Simulation summary

- PdMgLa (P-62m, hexagonal), Hᵢ center: r2SCAN binding energy of one added H atom 0.40 eV, volume that one added H atom takes up 0.9 Å³, change of the cell's net moment with one H atom added 0.00 μB
- ZnAuNi (P4mm, tetragonal): r²SCAN+rVV10 bulk modulus 169 GPa